Simulation summary

Q: What does DFT-r2SCAN give for MgCo<sub>2</sub>Ge (#225)?
A: The formation energy is 0.0 eV/atom.

Task: estimate the HSEsol result for Mg<sub>11</sub>Hg<sub>4</sub>SiTe<sub>16</sub> (#121).
Answer: formation energy -0.7 eV/atom

Q: What does DFT-HSE06 give for BaHf<sub>3</sub>TiV<sub>7</sub>O<sub>24</sub> (#1)?
A: The formation energy is -2.9 eV/atom.

Q: What does DFT-r2SCAN give for Na<sub>22</sub>Sb<sub>7</sub>S<sub>31</sub> (#3)?
A: The formation energy is -0.9 eV/atom.

Q: What does rev-vdW-DF2 give for Bi<sub>13</sub>Te<sub>12</sub>Se<sub>4</sub>Cl<sub>8</sub> (#166)?
A: The formation energy is -0.5 eV/atom.

Task: estimate the DFT-r2SCAN result for Cu2V6O15 (P-1).
Answer: formation energy -2.3 eV/atom

Task: estimate the DFT-HSE06 result for BaCaHfO4 (Pnma).
Answer: formation energy -3.2 eV/atom

Q: What does DFT-r2SCAN give for Th2Tc3CoSi4 (Ccce)?
A: The formation energy is -0.7 eV/atom.

Task: estimate the DFT-r2SCAN result for K<sub>2</sub>HfGeO<sub>5</sub> (#129).
Answer: formation energy -2.5 eV/atom

Q: What does r2SCAN+rVV10 give for ZrSe (#109)?
A: The formation energy is -1.6 eV/atom.

Q: What does DFT-r2SCAN give for BaThSc<sub>2</sub>PtGeN (#129)?
A: The formation energy is -1.3 eV/atom.

Q: What does DFT-r2SCAN give for HfZr<sub>2</sub>C<sub>3</sub> (#71)?
A: The formation energy is -1.0 eV/atom.

Q: What does DFT-r2SCAN give for Ru<sub>4</sub>Ta<sub>3</sub>O<sub>14</sub> (#136)?
A: The formation energy is -2.1 eV/atom.

Q: What does DFT-r2SCAN give for Y<sub>10</sub>HfN<sub>12</sub> (#8)?
A: The formation energy is -1.8 eV/atom.

Q: What does r2SCAN+rVV10 give for BTe (#194)?
A: The formation energy is 0.2 eV/atom.

Task: estimate the DFT-r2SCAN result for RhBi3 (Pnma).
Answer: formation energy -0.1 eV/atom